HCO on CH₂CHCH₂-precovered Ir(111) (2.9 CH₂CHCH₂/nm²), 1.03 nm² cell by optB88-vdW//rev-vdW-DF2 (remark: the same calculation in rev-vdW-DF2 missed its lab check on clean surfaces) → formation energy w.r.t. CH₄(g) + H₂O(g) + H₂(g) 1.16 eV, ΔΔE_ads vs. clean surface (positive = weaker binding) 0.07 eV
a-InZnO (In:Zn = 1:1), Zn atom (with a share of the trapped electrons; neighbours O at 1.92 and 2.06 Å; nearest metal Zn at 2.54 Å; 2.66 Å from the defect) at an O vacancy holding one H (charge -1; as H on metal; the missing O was bonded to 1 In and 3 Zn; nearest metals Zn at 2.2 Å, Zn at 2.2 Å, Zn at 2.2 Å, In at 2.3 Å and Zn at 2.7 Å) by r²SCAN ΔSCF (remark: not checked against measurements; a learned potential made the glass; it may ionize in a larger cell; metals trap two of the electrons, and in HSE06 such forms are almost never as stable as charge +1; without the cell's charged background, about 0.2 eV higher per unit of positive charge) → Zn 2p binding energy relative to the average for zinc in the defect-free film 0.55 eV
moly disilicide in I4/mmm, Sb substitutional on Mo, rich limits set by the pure elements or spontaneous vacancies, ignoring other compounds by RPBE on r²SCAN geometries (remark: not checked against measurements; may not be converged with the cell's size) → dissolution energy of Sb from bulk Sb (Mo-rich) 6.84 eV, dissolution energy of Sb from bulk Sb (Si-rich) 5.46 eV
the aqueous cleavage of the Al-O bond of Al(OH)2(H2O)-OAl(OH)2(H2O) (a cluster model of Al2O3) by HO2⁻ (keeping its O-O bond), 3 further explicit waters, etchant at 1 mol/L, a path on which the metal first binds the new group by r²SCAN-D4/SMD//B3LYP-D4 (remark: this method missed its lab check; the change with temperature is unreliable; the metal has fewer neighbors than in many solids, so may react far more easily than its film; the metal may hold too few waters; ωB97M-V's barriers on metals are below measured ones; forms with a further bridge, which can be much lower, were left out) → log10(k_Eyring/s⁻¹) per bond at 80 °C with 1 mol/L etchant 7.1